Calculated properties

[RPBE//rev-vdW-DF2] the reaction cyclo[CCCH2CH2CCHCH2CH2]* + O* → cyclo[CCCH2CH2CCCH2CH2]* + OH* on Ir(211) (remark: a much lower path may exist): reaction barrier referenced to the separately adsorbed reactants = 2.34 eV
[optB88-vdW//rev-vdW-DF2] the reaction Zn(C2H5)* + MoO2F2* → Zn(C2H5)F* + MoO2F* on Mo(110) (remark: the same calculation in rev-vdW-DF2 missed its lab check; only an estimate, as no saddle converged): reaction barrier referenced to the separately adsorbed reactants = 0.43 eV
[optB88-vdW//rev-vdW-DF2] surface reaction MoNF2(ads) + H(ads) → MoNF(ads) + HF(ads) on Mo/N-terminated β-Mo2N(001) (remark: the same calculation in rev-vdW-DF2 missed its lab check): reaction barrier referenced to the separately adsorbed reactants = 1.83 eV
[rev-vdW-DF2] W(110) surface reaction H* + Zn(C2H5)* → C2H6* + Zn* (remark: this method missed its lab check; a lower path, on which other bonds change too, may exist): reaction barrier referenced to the separately adsorbed reactants = 1.48 eV
[r2SCAN+rVV10//rev-vdW-DF2] the reaction TiHCl3* + H* → TiCl3* + H2* on Al-terminated γ-TiAl(110) (remark: the same calculation in rev-vdW-DF2 missed its lab check; the saddle is only one stage's, and another may be higher; DFT didn't follow the whole path; the slab's lower magnetic state isn't used): reaction barrier referenced to the separately adsorbed reactants = 1.54 eV
[rev-vdW-DF2] elementary step Ti(C2H5)F3(ads) + H(ads) → TiF3(ads) + C2H6(ads) on the Al-terminated (110) surface of Al3Ti (remark: this method missed its lab check): reaction barrier referenced to the separately adsorbed reactants = 0.76 eV
[r2SCAN+rVV10//rev-vdW-DF2] the reaction Ru(EtCp)(dmpd)* + O* → Ru(EtCp)* + CH3C(CH2)CHC(CH3)CH2O* on Ru(0001), dmpd: 2,4-dimethylpentadienyl (remark: the same calculation in rev-vdW-DF2 missed its lab check; an adsorbed state has a lower form, perhaps behind a barrier; the path may rise further; a lower path, on which other bonds change too, may exist; only an estimate, as no saddle converged): reaction barrier referenced to the separately adsorbed reactants = 1.46 eV
[r2SCAN+rVV10//rev-vdW-DF2] the reaction Rh(hfac)* + H* → Rh* + Hhfac* on Rh(211), Hhfac: hexafluoroacetylacetone (enol), hfac: hexafluoroacetylacetonate (remark: the same calculation in rev-vdW-DF2 missed its lab check; the saddle is only one stage's, and another may be higher; DFT didn't follow the whole path; the slab's lower magnetic state isn't used): reaction barrier referenced to the separately adsorbed reactants = 1.16 eV
[r2SCAN+rVV10//rev-vdW-DF2] the reaction Ni(Me-amd)* + H* → Ni* + HMe-amd* on Al/Ni-terminated NiAl(110), HMe-amd: N,N'-dimethylacetamidine, Me-amd: N,N'-dimethylacetamidinate (remark: the same calculation in rev-vdW-DF2 missed its lab check; the saddle is only one stage's, and another may be higher; DFT didn't follow the whole path): reaction barrier referenced to the separately adsorbed reactants = 1.25 eV
[r2SCAN+rVV10//rev-vdW-DF2] reaction MoI4* + Si* → MoI3* + SiI* on Si-terminated hexagonal MoSi2(10-11) (remark: the same calculation in rev-vdW-DF2 missed its lab check; the surface itself rearranges; a lower path, on which other bonds change too, may exist): reaction barrier referenced to the separately adsorbed reactants = 0.95 eV
[optB88-vdW//rev-vdW-DF2] CH3C + O → CH2C + OH reaction with all species adsorbed on Co(0001) (remark: the same calculation in rev-vdW-DF2 missed its lab check): reaction barrier referenced to the separately adsorbed reactants = 1.39 eV
[optB88-vdW//rev-vdW-DF2] the reaction NH* + O* → OH* + N* on Si-terminated CoSi2(111) precovered with 16.1 Si per nm², 1.12 nm² cell (remark: the same calculation in rev-vdW-DF2 missed its lab check on clean surfaces' barriers): reaction barrier referenced to the separately adsorbed reactants = 0.54 eV, change in transition-state energy from the clean surface, with both energies relative to the gas = 0.08 eV
[optB88-vdW//rev-vdW-DF2] surface reaction MoCl5* + Si* → MoCl4* + SiCl* on the Si-terminated Mo3Si(110) surface (remark: the same calculation in rev-vdW-DF2 missed its lab check; a lower path, on which other bonds change too, may exist): reaction barrier referenced to the separately adsorbed reactants = 0.66 eV
[RPBE//rev-vdW-DF2] H2O(ad) + I(ad) → HI(ad) + OH(ad) on PtSi(011) (Si termination, b < a < c): reaction barrier referenced to the separately adsorbed reactants = 0.62 eV
[RPBE//rev-vdW-DF2] surface reaction Sc(CH3)I2* + H* ⟶ ScI2* + CH4* on the Al/Sc-terminated Al3Sc(111) slab (remark: the saddle is only one stage's, and another may be higher; DFT didn't follow the whole path): reaction barrier referenced to the separately adsorbed reactants = 0.77 eV
[rev-vdW-DF2] the reaction W(OH)Cl4* + H* → WCl4* + H2O* on Si-terminated tetragonal WSi2(112) (remark: this method missed its lab check; the surface itself rearranges; a lower path, on which other bonds change too, may exist; a much lower path may exist; only an estimate, as no saddle converged; a reactant or product has no intact minimum; further bonds break past the saddle): reaction barrier referenced to the separately adsorbed reactants = 2.86 eV